Relaxed structures from a DFT study of the reaction SiH2Cl2* → SiHCl2* + H* on Si-terminated C54-TiSi2(111) precovered with 3.9 (Cp) per nm²

They can include metastable forms and reference structures, such as a clean host or a free molecule. Learned potentials proposed many of the starting structures, and made any amorphous part.

A slab (C35H35Si64Ti32), relaxed in rev-vdW-DF2 with the first 40 atoms held:
166
Lattice="13.9682 0 0 -5.9337 13.0041 0 0 0 25" pbc="T T F"
Si 10.981 0.555 6
Si 1.509 2.181 6
Si 6.006 3.806 6
Si 10.502 5.432 6
Si 1.03 7.057 6
Si 5.526 8.683 6
Si -3.946 10.308 6
Si 0.551 11.934 6
Si 8.08 1.548 6.934
Si -1.392 3.174 6.934
Si 3.104 4.799 6.934
Si 7.601 6.425 6.934
Si -1.871 8.05 6.934
Si 2.625 9.676 6.934
Si 7.122 11.301 6.934
Si -2.35 12.927 6.934
Ti 13.449 0.798 7.256
Ti 3.977 2.423 7.256
Ti 8.473 4.049 7.256
Ti -0.999 5.674 7.256
Ti 3.498 7.3 7.256
Ti 7.994 8.925 7.256
Ti -1.478 10.551 7.256
Ti 3.019 12.176 7.256
Ti 6.051 0.165 8.19
Ti 10.548 1.791 8.19
Ti 1.076 3.416 8.19
Ti 5.572 5.042 8.19
Ti 10.068 6.667 8.19
Ti 0.597 8.293 8.19
Ti 5.093 9.918 8.19
Ti -4.379 11.544 8.19
Si 1.948 1.04 8.512
Si 6.445 2.666 8.512
Si 10.941 4.291 8.512
Si 1.469 5.917 8.512
Si 5.965 7.542 8.512
Si -3.506 9.168 8.512
Si 0.99 10.793 8.512
Si 5.486 12.419 8.512
Si 8.489 0.469 9.446
Si 13.006 2.067 9.441
Si 3.548 3.717 9.446
Si 8.001 5.346 9.447
Si -1.427 6.95 9.428
Si 7.554 10.206 9.441
Si -1.953 11.822 9.442
Si 3.047 8.609 9.453
Si 4.343 1.286 9.702
Si 8.822 2.949 9.746
Si -0.647 4.544 9.71
Si 8.38 7.802 9.718
Si -1.127 9.416 9.694
Si 3.383 11.066 9.74
Si 7.887 12.655 9.718
Si 3.882 6.189 9.782
Si 10.924 0.638 10.534
Si 1.477 2.295 10.511
Si 5.961 3.938 10.621
Si 10.424 5.533 10.569
Si 0.995 7.186 10.572
Si 5.478 8.8 10.564
Si 0.479 12.043 10.568
Si -3.997 10.375 10.819
Ti -3.102 7.974 11.024
Ti 6.799 1.515 11.121
Ti 11.309 3.125 11.11
Ti 1.876 4.768 11.127
Ti 1.358 9.679 11.137
Ti 5.856 11.269 11.088
Ti -3.636 12.92 11.067
Ti 6.363 6.43 11.173
Ti 13.389 0.862 11.883
Ti 3.897 2.481 11.884
Ti 7.874 8.978 11.907
Ti -1.55 10.612 11.867
Ti -1.112 5.733 11.952
Ti 2.914 12.224 12.001
Si 4.78 0.089 12.141
Si 9.221 1.76 12.105
Si -0.252 3.388 12.108
Ti 8.328 4.126 12.066
Ti 3.385 7.308 12.114
Si -0.656 8.257 12.161
Si 3.876 9.854 12.172
Si 8.317 11.498 12.249
Si 4.412 4.936 12.29
Si 8.897 6.659 12.295
Si 11.105 0.438 12.886
Si 1.583 1.997 12.856
Si 10.629 5.063 13.011
Si 1.034 6.605 13.007
Si 0.574 11.527 13.028
Si 5.68 8.392 13.072
Si 6.068 3.31 13.188
H -3.031 9.781 13.356
H -1.18 5.644 14.047
Si 8.733 9.881 14.117
H 3.811 1.493 14.385
H 2.826 8.178 14.438
C -3.298 10.087 14.401
H -3.148 12.359 14.41
H 6.495 1.401 14.493
H 8.705 2.949 14.467
C -0.137 5.854 14.468
H 6.141 11.273 14.499
H 8.425 0.435 14.552
C 3.709 7.577 14.668
C 9.096 3.918 14.778
C 2.267 12.415 14.847
C 5.905 2.224 14.928
H 11.304 3.474 14.936
H 0.498 3.717 14.917
C 10.511 4.228 14.938
C -2.908 11.422 14.907
H 2.888 5.537 14.952
C 3.72 6.234 15.038
C 5.029 8.148 14.997
C 0.908 11.851 14.988
C 4.47 1.934 15.134
H -0.464 8.013 15.118
C 0.404 4.742 15.269
C 8.367 4.992 15.295
H 7.288 5.086 15.261
H -2.921 8.06 15.341
C 6.833 11.38 15.333
C 3.172 11.487 15.338
H 0.058 12.481 15.274
C -0.096 7.024 15.383
C -2.833 9.14 15.433
H 5.107 9.179 15.363
H 4.251 11.617 15.384
C 4.98 5.932 15.638
C 10.569 5.464 15.677
C 5.75 7.078 15.653
C 1.098 10.576 15.66
C 9.272 5.94 15.839
C 7.77 10.307 15.771
H 12.526 0.467 15.935
H 0.285 9.913 15.943
C 2.445 10.366 15.855
H 5.264 4.954 16.02
H -2.479 5.946 16.006
H 6.76 7.167 16.048
H 7.3 9.344 16.031
C -2.344 11.265 16.145
C 7.077 12.503 16.07
C 6.369 2.683 16.253
H 9.004 6.894 16.292
H 2.887 9.494 16.333
C 4.112 2.299 16.403
H 7.4 2.907 16.51
C 0.768 5.224 16.5
C -2.296 9.856 16.468
C 0.474 6.633 16.567
H 3.107 2.244 16.824
H -2.014 12.074 16.798
C 8.513 10.921 16.897
C 8.101 12.212 17.049
C 5.298 2.738 17.105
H 1.237 4.644 17.294
H 0.692 7.282 17.415
H -1.901 9.439 17.395
H -4.717 10.394 17.494
H -5.485 12.921 17.784
H 5.33 3.05 18.148
